- Pd₂AgCu₅ (I4/mmm), gold incorporated on the copper sublattice (Au_Cu) (next to 2 Ag, 6 Cu and 4 Pd), site fraction 1/20: r2SCAN substitutional energy 0.03 eV
- BaH₂O₇Br₂ (C2/c), sulfur incorporated on the oxygen sublattice (S_O) (site 4 of 4), site fraction 1/14: OFR2 substitutional energy 1.92 eV
- Y3Ag3Ga8 (C2/m), Sc substituting for Y (17-fold site), 1 in 6: LDA (remark: doubtful: it includes the strain energy of another functional's geometry) substitutional energy 0.50 eV
- Ti₃Ru (Cmcm), nickel incorporated on the ruthenium sublattice (Ni_Ru), site fraction 1/8: PET-OMat-S (machine-learned potential) substitutional energy 0.88 eV